Calculated properties

At the LDA on r²SCAN+rVV10 geometries level, a slab model of the orthorhombic Pca21 ZrO2 (001) surface (free-standing, 6 cation layers) (polar axis c, 1×2 cell, with 2 × (OH⁻ added on the positive face and H⁺ added on the negative face), doped with 2 Lu for Zr and 1 O vacancy per 53 Å² cell, dopants in the outermost cation layer at the polarization's positive face) (remark: the same calculation in r2SCAN+rVV10 missed its lab check; the doped film is only metastable with the dopants in the middle; includes a rearrangement of a face with the dopants in the middle) shows a Lu segregation energy from the middle of the slab, negative values favourable of 0.045 eV per Lu.